amorphous phase of InGaZnO₄ (270 K/ps quench), Zn atom (bonded to 4 O; to 3 O without the defect; 3.22 Å from the defect) at an O vacancy (charge 0; the missing O was bonded to 2 In and 1 Ga; nearest metals Ga at 1.1 Å, In at 2.0 Å, In at 3.0 Å, Zn at 3.2 Å and In at 3.6 Å)
functional: DFT-r2SCAN
remark: not checked against measurements; a learned potential made the glass; includes a lasting rearrangement of the glass; with the core hole its sign may differ
initial-state Zn 1s binding-energy shift (relative to its element's mean in the defect-free film): -0.07 eV
initial-state Zn 1s binding-energy shift (relative to the same atom without the defect): -0.77 eV